Calculated properties

yttrium indium nitride Y3InN4 (C2/m, monoclinic), 46% unlike-species pairs, C2/m ordering | PBE | energy relative to the C2/m order with 42% unlike pairs: 4.640 meV/atom